{"formula": "low-cristobalite SiO₂(101) with 4.9 single silanol groups per square nanometre", "case": "reaction O-Hf(NEtMe)3* + NH3 → O-Hf(NH2)(NEtMe)2* + HNEtMe (co-reactant's ligand exchange; following O-H* + Hf(NEtMe)4 → O-Hf(NEtMe)3* + HNEtMe; the grafted Hf is bonded to one O and one OH of the surface), 1.63 nm² cell", "xc": "HSE06-D3(BJ)//r2SCAN+rVV10", "remark": "not checked against measurements; includes a rearrangement after desorption; other bonds change too", "desorption energy of the volatile product [eV]": -1.13}